First-principles data

crystal	symmetry	system	method	remark	result
RuY3Ge2	Pnma	-	DFT (PBEsol)	-	enthalpy of formation -0.77 eV/atom
rocksalt ScS	-	-	r2SCAN meta-GGA	-	minimum over directions of the r2SCAN phonon-limited resistivity ρ at 300 K 31.75 uOhm cm; resistivity anisotropy ρ_max/ρ_min (r2SCAN) 1.00; Ziman resistivity ρe-ph at T = 77 K (r²SCAN) 5.37 uOhm cm; r2SCAN relative temperature coefficient of the electron-phonon resistivity, d(ln ρ)/dT, at 300 K 0.358 % per K; Drude relaxation time at 300 K (r2SCAN) 3.4 fs; unscreened plasma frequency ωp from the r²SCAN functional 6.70 eV
Ni7Li3P4	C2/m	(112) surface, spin-paired calculation	r2SCAN meta-GGA	-	E_surf 1.39 J/m²
purple plague (AuAl2)	Fm-3m	-	the Boltzmann equation for a metal (r2SCAN, scaled by Ziman's formula, with PBEsol's spin-orbit correction)	-	ρph(77 K) from Ziman's formula (r2SCAN, with any SOC correction) 0.86 uOhm cm
MnBa2Se3	Pnma	-	r2SCAN+rVV10	-	cutoff MFP giving half of the total lattice thermal conductivity at 300 K by the BTE with the r2SCAN meta-GGA 22.3 nm; four-phonon scattering fraction for heat-carrying modes at 300 K from the Boltzmann transport equation with r2SCAN 7.0 %
Bi2TiO5	Cmc21	start: r²SCAN, carriers: electrons	G₀W₀@r2SCAN	-	G0W0 electron effective mass along the lightest direction 0.37 m₀; maximum eigenvalue of the G0W0 electron effective mass tensor 1.26 m₀; assured DOS mass md* for electrons from G₀W₀ 0.56 m₀; G₀W₀ conduction-band complexity factor 1; assured Fermi surface complexity factor for electrons from G0W0 1
ZnCo2Si	P4/mmm	-	DFT (PBEsol)	-	computed electronic band gap 0.00 eV
Cd2TeS	R3m	-	AMSET without the carriers' screening of phonons (r2SCAN's bands fitted to HSE06's, with spin-orbit coupling)	-	POP share of the total electron scattering rate at 900 K (pure crystal) 96 %; n-type power factor anisotropy at 900 K (AMSET, best-axis peak over worst-axis value at the same doping) 1.1; n-type PF_max at 900 K (AMSET, best axis) 4.9 μW/(cm K²); electrical conductivity σ calculated with AMSET for 10¹⁹ cm⁻³ electron doping at 900 K 94 S/cm; electron mobility at n = 10¹⁹ cm⁻³ and 900 K (AMSET) 58 cm²/(V s)
Gd2Hf2O7	Fd-3m	-	r2SCAN meta-GGA	-	net magnetization 0.00 μB/atom
chalcopyrite MgSiAs2	-	-	Boltzmann equation in r2SCAN	-	relative coherence contribution to the lattice thermal conductivity at 300 K (BTE, r2SCAN) 0.59 %; lattice thermal conductivity anisotropy ratio κ_max/κ_min at 300 K (BTE, r2SCAN) 1.01; lowest directional κL at 300 K (r2SCAN, phonon BTE) 21.06 W/(m K); mean relative phonon linewidth at 300 K (BTE, r2SCAN) 0.53 %; avg. lattice thermal conductivity (LTC) at 300 K with the r2SCAN meta-GGA 21.2 W/(m K)
Zr10Sn3Bi3	P-62m	-	r2SCAN meta-GGA	-	average volume per atom 23.3 Å^3/atom
BeCu2GeTe4	I-4	-	AMSET without the carriers' screening of phonons (r2SCAN's bands fitted to HSE06's, with spin-orbit coupling)	-	p-type Seebeck coefficient S (10¹⁹ cm⁻³, 600 K, AMSET) 337 μV/K; polar optical phonon scattering rate of holes in the pure crystal at 600 K 13.5 per ps
Pd2GdO4	I4_1/a	(112) surface	r2SCAN meta-GGA	-	E_surf 1.60 J/m²
Y6N5	C2/m	(131) surface	r2SCAN meta-GGA	-	E_surf 1.09 J/m²
Ni2Co2MgY	Imm2	-	r2SCAN meta-GGA	-	degree of cancellation of the positive thermal expansivity contribution by negative-γ phonon modes at T = 300 K (r2SCAN meta-GGA) 0.00 %; mean linear thermal expansion coefficient at 300 K within the full quasi-harmonic approximation (r2SCAN) 12.3 ppm/K
PbRhTe	P21/c	(010) surface	r2SCAN meta-GGA	-	E_surf 0.78 J/m²
AlEuLaO4	I4mm	-	HSE06 hybrid DFT	-	computed direct gap Eg^dir 1.12 eV
PtY2	Pnma	(112) surface	r2SCAN meta-GGA	-	E_surf 1.17 J/m²
Sr2Ru3O8	C2/m	-	HSE06 hybrid DFT	without scattering by spins	BTE-calculated a-axis lattice thermal conductivity κL at T = 300 K at the HSE06 level 5.87 W/(m K); lattice thermal conductivity along the b axis at 300 K from the Boltzmann transport equation with HSE06 9.16 W/(m K); HSE06 lattice thermal conductivity κ_lat in the c direction at 300 K from the phonon Boltzmann equation 8.30 W/(m K); average isotopically pure lattice thermal conductivity at 300 K (BTE, HSE06) 7.86 W/(m K); lattice thermal conductivity along the most conductive direction at 300 K from the Boltzmann transport equation with HSE06 9.16 W/(m K)
Mg5SeS4	C2/m	temperature: 300, grain: 20	HSE06 hybrid DFT	-	lattice thermal conductivity along the most conductive direction at 300 K from the Boltzmann transport equation with HSE06 6.75 W/(m K); average isotopically pure lattice thermal conductivity at 300 K (BTE, HSE06) 5.46 W/(m K); four-phonon scattering fraction for heat-carrying phonons at 300 K (BTE, HSE06) 11.6 %; mean free path above which phonons carry half of the heat at 300 K (Boltzmann transport, HSE06) 24.7 nm; BTE-calculated a-axis lattice thermal conductivity κL at T = 300 K at the HSE06 level 5.12 W/(m K); lattice thermal conductivity along the b axis at 300 K from the Boltzmann transport equation with HSE06 6.75 W/(m K)
SrCoGa4	Pmma	-	r2SCAN meta-GGA	-	enthalpy of formation -0.35 eV/atom
Sc5N4	C2/m	spin-orbit: if heavy	phonons alone in r2SCAN, at 300 K	-	intrinsic (phonon-limited) resistivity ρe-ph at T = 300 K (r²SCAN plus SOC correction, if any) 18.53 uOhm cm; conduction-electron mean free path at 300 K calculated with r2SCAN plus any correction for spin-orbit interaction 13.9 nm
sulvanite-type VCu3Te4	-	-	strained cells' stresses (r2SCAN+rVV10)	-	P-wave modulus M as provided to AMSET 67 GPa
Mg4TeSe3	Pmn21	-	HSE06 hybrid DFT	-	computed electronic band gap 3.49 eV